Within CHGNet 0.3.0 (machine-learned potential), ZnCdO2 in Cm is found to have a modulus of rigidity (Hill average) of 24.84 GPa, a Hill-averaged Young's modulus of 68.96 GPa, an enthalpy of mixing ΔH_mix from the P63mc end members ZnO and CdO of 6.824 meV/atom, a Poisson's ratio (Voigt–Reuss–Hill average) of 0.388, a speed of sound (longitudinal, polycrystalline) of 4.761 km/s and an aggregate shear-wave velocity VS of 2.035 km/s. Within PET-OMat-S (machine-learned potential), a neutral aluminum vacancy defect (Vac_Al) (next to 8 Cu) in trigonal RuNiCu8Al2 in No. 156 (36-atom cell, μi = μi(pure element)) is found to have a formation enthalpy of 1.50 eV. Germanium incorporated on the magnesium sublattice (Ge_Mg) in akimotoite (magnesium metasilicate) (sublattice concentration 1/8) was studied in rev-vdW-DF2 (remark: doubtful: it includes the strain energy of another functional's geometry), where its substitution energy E_sub equals 5.51 eV. A neutral oxygen vacancy defect (Va_O) (site 5 of 5) in triclinic NiSe2V2O10 in No. 2 (30-site supercell) was studied in PBEsol+DMFT, where its largest paramagnetic-state d-shell local moment at long times equals 1.871 Bohr magnetons and its maximum short-time (τ = 0) d-shell moment equals 1.916 Bohr magnetons. Within DFT-HSE06, trigonal Mg3RhCu2 (10-10) in No. 164 (11.4 Å thick film) (remark: doubtful: it includes the strain energy of another functional's geometry) is found to have a surface energy of 1.21 J/m2. Within DFT-r2SCAN, rhodium incorporated on the molybdenum sublattice (Rh_Mo) in monoclinic zinc molybdate (sublattice concentration 1/4) is found to have a total spin magnetic moment of the cell of 3 Bohr magnetons and a maximum local spin moment of 1.273 Bohr magnetons. Within DFT-HSE06, FrPbBi in Imm2 is found to have a calculated Eg of 0.96 eV. Bi substituting for Se in MgHgZn2Se4 in I-42m (1 in 16) was studied in DFT-PBEsol (remark: doubtful), where its total spin magnetic moment of the cell equals 0.331 Bohr magnetons and its maximum local spin moment equals 0.076 Bohr magnetons. A neutral copper vacancy defect (Vac_Cu) in tetragonal ScHfCu in No. 107 (27-site supercell) was studied in DFT-r2SCAN, where its D(E) averaged from about 0.4 eV below to about 0.4 eV above EF equals 1.144 states/eV per atom. Within DFT-HSE06, Co substituting for Al in AlPS3Se in P1 (1 in 6) is found to have a substitution energy E_sub of 2.21 eV. Within DFT-PBEsol, a neutral zirconium vacancy defect (Vac_Zr) (site 1 of 3) in monoclinic Zr8NO3 in No. 12 (36-atom cell, μi = μi(pure element)) is found to have a formation enthalpy of 3.37 eV. Within DFT-PBEsol, triclinic InGaAl2B2P6 in No. 1 is found to have a hole eff. mass (directional harmonic avg.) of 0.284 m_0, a modulus of rigidity (Hill average) of 59.38 GPa, a Hill-averaged Young's modulus of 148.3 GPa, a highest Γ-point phonon frequency of the simulation cell of 703.5 1/cm, an enthalpy of mixing ΔH_mix from the Cm end members InAlBP3 and GaAlBP3 of 7.147 meV/atom and a Poisson's ratio (Voigt–Reuss–Hill average) of 0.248. A neutral germanium antisite on the rhodium site (Ge_Rh) in tetragonal LaRh2GaGe in No. 107 (25-site supercell) was studied in DFT-PBEsol, where its D(E) averaged from about 0.4 eV below to about 0.4 eV above EF equals 0.573 states/eV per atom. Within DFT-PBEsol, monoclinic Sn6Te3Se2 in No. 12 is found to have a D(E) averaged from about 0.4 eV below to about 0.4 eV above EF of 0.369 states/eV per atom. Within DFT-HSE06, a neutral Cu-on-Cr antisite in CuCrO2 in C2/m (32-atom cell, from the pure elements) (remark: doubtful: it includes the strain energy of another functional's geometry) is found to have a formation enthalpy of 5.31 eV. Within HSEsol, tetragonal MgAg2SiS4 (100) in No. 121 (5.5 Å thick film) is found to have a calculated direct band gap of 3.407 eV. Within rMS-RPBEl, nickel incorporated on the titanium sublattice (Ni_Ti) (next to 9 Pd and 5 Ti) in tetragonal Ti3Pd5 in No. 123 (sublattice concentration 1/12) is found to have a D(E) averaged from about 0.4 eV below to about 0.4 eV above EF of 0.643 states/eV per atom. cubic LaScGa2 in No. 225 was studied in HSE12, where its D(E) averaged from about 0.4 eV below to about 0.4 eV above EF equals 0.346 states/eV per atom. A neutral sulfur vacancy defect (Vac_S) (site 4 of 5) in trigonal Hf2Sn3S10 in No. 164 (45-atom cell, μi = μi(pure element)) was studied in PET-OMAD-S+D3(BJ) (machine-learned potential), where its formation enthalpy equals 1.98 eV. tetragonal SrAu2Al2 (100) in No. 139 (4.3 Å thick film) was studied in DFT-r2SCAN, where its work function Φ equals 3.58 eV. Within DFT-r2SCAN, Y8Te in P-62m is found to have an a-axis lattice constant of 9.282 Å and a cell parameter along the c axis of 3.867 Å. An ultrathin sheet of tetragonal Bi2O2ClBr in No. 99 (2 monolayers) was studied in r2SCAN+rVV10 (remark: doubtful), where its hole eff. mass (directional harmonic avg.) equals 1.073 m_0. Within DFT-PBEsol, orthorhombic Ca2HfO4 (100) in No. 55 (8.5 Å thick film) is found to have a surface energy of 1.48 J/m2. Within DFT-r2SCAN, cubic Sr2InSn in No. 225 is found to have an a-axis lattice constant of 8.100 Å, a D_calc of 5.109 g/cm^3, a mean NN distance of 3.507 Å and a minimum distance between any two atoms of 3.507 Å. Within DFT-r2SCAN, orthorhombic Pd7BiAs2 in No. 69 is found to have a D(E) averaged from about 0.4 eV below to about 0.4 eV above EF of 0.444 states/eV per atom. monoclinic ordered Hf0.5Ti0.5Ge2 (110) in No. 12 (8.9 Å thick film) was studied in DFT-PBEsol, where its D(E) averaged from about 0.2 eV below to about 0.2 eV above EF equals 0.604 states/eV per atom. Within DFT-r2SCAN, triclinic Sr2ZnPBi in No. 2 is found to have an a-axis lattice constant of 4.498 Å, a b-axis lattice constant of 7.650 Å and a cell parameter along the c axis of 9.461 Å. Within DFT-r2SCAN, triclinic CaSbO4 (110) in No. 2 (11.4 Å thick film) is found to have a conduction band minimum below the vacuum level of 3.43 eV. Within DFT-r2SCAN, cobalt incorporated on the copper sublattice (Co_Cu) in rhombohedral CuGaTi2O6 in No. 146 (sublattice concentration 1/4) is found to have an a-axis lattice constant of 5.072 Å, a cell parameter along the c axis of 13.67 Å, a mean dopant-site bond length (CN = 3) of 2.105 Å and a relative change in mean atomic volume of -0.213 %. Within r2SCAN+D3(BJ)-ATM, monoclinic In2Ga3As3Sb2 (010) in No. 8 (8.5 Å thick film) is found to have a calculated Eg of 1.15 eV. Tellurium incorporated on the antimony sublattice (Te_Sb) (site 3 of 3) in tetragonal Ga7As2Sb5 in No. 119 (sublattice concentration 1/10) was studied in DFT-HSE06, where its calculated largest energy gap near the Fermi level equals 0.475 eV and its calculated gap between the highest occupied and lowest unoccupied levels equals 0.000 eV. Within DFT-PBEsol, Zn substituting for Pt (next to 2 Al, 4 Pt, 4 Sc and 1 Si) in Sc2Pt4AlSi in Amm2 (1 in 24) is found to have a D(E) averaged from about 0.4 eV below to about 0.4 eV above EF of 0.316 states/eV per atom.